compound	symmetry	method	average volume per atom [Å³/atom]
Ba₃In₄O₉	R3̄	DFT-LDA	15.0
NbCu	P4/mmm	r²SCAN	14.8
ZrPb2S5Se	P3m1	PET-OMat-S+D3(BJ) (machine-learned potential)	23.6
Mg5STe4	R3m	r²SCAN+rVV10	31.0
Pd₃Cu	Pmmm	r²SCAN+SOC	14.2
Ba₂Zn₂SiPb	P6̄m2	N12	29.0
ZnGePSb	Cm	GGA-PBEsol	23.7
BaZnOTe	P3m1	r²SCAN+rVV10	25.2